DFT results

1. freestanding (01-12)-oriented α-Al2O3 (corundum structure, R-3c) film 8 cation layers thick, Miller indices referred to a 4.8 × 4.8 × 13.0 Å cell, 2 H2O adsorbed per 24 Å² surface cell on each side: r2SCAN on r2SCAN+rVV10 geometries (remark: the same calculation in r2SCAN+rVV10 missed its lab check) surface formation energy (mean of both faces, relative to the crystal and free H2O at 0 K) -0.30 J/m2, reaction energy per H2O taken up by the bare film (negative if exothermic) -1.709 eV
2. Si(100)-(2×1) bearing one H and one OH per dimer, with the OH groups lined up along one side of the row, etch step (*Si)2(*SiH)Si(OH) + HF(g) + H2O(g) → (*Si)(*SiH)SiF(OH) + *SiH + H2O(g) (HF breaking the Si-Si back bond, with H2O as the proton's relay), simulation cell with a 1.18 nm² cross-section parallel to the surface: RPBE//r2SCAN+rVV10 (remark: r2SCAN+rVV10 missed its lab check on barriers; a higher saddle may lie on the way) Ea from the adsorbed state 2.09 eV, ETS relative to the separated reactants 1.43 eV, reverse barrier from the adsorbed products 1.87 eV
3. polar orthorhombic ZrO2 (space group 29) with a cation-site Si fraction of 3.12%, no applied stress, one SQS realization with cell contents Zr31SiO64: HSE (remark: not checked against measurements) a-axis lattice constant 5.287 Å, unit-cell parameter b 5.044 Å, c lattice parameter 5.070 Å
4. amorphous gallium-zinc oxide (1:1 Ga:Zn), O atom (bonded to 1 Ga and 2 Zn; 3.74 Å from the defect) at interstitial H (charge -1; as a hydroxyl; nearest metals Ga at 2.4 Å, Zn at 2.4 Å, Ga at 2.7 Å, Ga at 2.8 Å and Ga at 2.8 Å): r²SCAN (remark: not checked against measurements; a learned potential made the glass; metals trap two of the electrons, and in HSE06 such forms are almost never as stable as charge +1; includes a lasting rearrangement of the glass; without the cell's charged background, about 0.2 eV higher per unit of positive charge; with the core hole its sign may differ) O 1s XPS binding energy shift (initial-state approximation) referenced to the mean of all O sites in the defect-free film -0.49 eV, initial-state O 1s core-level binding energy shift relative to the same atom in the defect-free structure 0.05 eV